[DFT-r2SCAN] amorphous InGaZnO4 of low density (5.53 g/cm³), O atom (neighbours Ga at 1.86 Å (which has 4 O), Zn at 1.88 Å (4 O), Zn at 1.98 Å (4 O)), defect-free, quenched sample 5 (remark: not checked against measurements; a learned potential made the glass): ΔEB(O 1s, initial state) with respect to the pristine-film O average = -0.12 eV